compound & case & functional & remark & result \\
\hline
isolated slab with 6 metal-atom layers built from bulk P21/c HfO₂ in the (-111) orientation & 2 H₂O(ads) per side per cell, cell area 44 Å² & PBEsol on r²SCAN+rVV10 geometries & not checked against measurements; sensitive to the arrangement of H & absolute electrostatic potential energy difference between the vacuum regions on either side of the slab 0.00 eV \\
a free-standing (100) film of 6 cation layers cut from α-PbO2-type (Pbcn) TiO2 & indexed on a 4.5 × 5.5 × 4.9 Å cell, with 3 H2O taken up on each face per 27 Å² cell & r²SCAN+rVV10 & not checked against measurements; some molecules are loosely bound and turn easily; sensitive to the arrangement of H & absolute electrostatic potential energy difference between the vacuum regions on either side of the slab 0.02 eV; Δ(E_vac − E_VBM) relative to the bare film (bulk VBM, mean of the two faces) -0.84 eV \\